Si4AsN3O2 in Cc, P1 order with 31% unlike pairs
functional: GGA-PBEsol
atomic volume: 13.3 Å³/atom

In3Al2P3As2 in R3m, at 4 GPa
functional: r²SCAN
atomic volume: 23.4 Å³/atom

Li12As2BiP in Imm2, -2.4% uniaxial strain along [010]
functional: r²SCAN
longest Bi bond length in the first coordination shell: 2.928 Å
average strain perpendicular to the loading direction: 0.076 %

Cs2NaMnH6 in P-3m1, spins 120° spiral
functional: GGA-PBEsol
average nearest-neighbor distance ⟨dNN⟩: 2.003 Å